* beta-Si3N4, N antisite on the Si site (N_Si), charge 0, spin 1/2, about C1 symmetry, nucleus: N with 3 N at 1.41 to 1.44 Å, part of the defect and with the most spin: HSE06 ¹⁴N principal hyperfine coupling constant (smallest in magnitude) 87.5 MHz, principal component of A(¹⁴N) with the second-largest magnitude 88.0 MHz, largest-magnitude principal value of the ¹⁴N hyperfine tensor 176 MHz, core contribution to A_iso(¹⁴N) -28.9 MHz
* wurtzite GaN [P63mc], Ga antisite on the N site (Ga_N), charge 0, spin 1, about C3v symmetry, nucleus: N with 4 Ga at 1.93 to 1.97 Å, 3.25 Å from the atom with the most spin, mean of 6 alike: HSE06 ¹⁴N principal hyperfine coupling constant (smallest in magnitude) 8.56 MHz, principal component of A(¹⁴N) with the second-largest magnitude 8.59 MHz, largest-magnitude principal value of the ¹⁴N hyperfine tensor 14.0 MHz, core contribution to A_iso(¹⁴N) -1.62 MHz